Calculated properties

r2SCAN+rVV10 predicts that a Na interstitial defect in α-germanium telluride in R3m, #160 has a nearest-neighbour Na–Te distance, charge state +1 of 2.84 Å.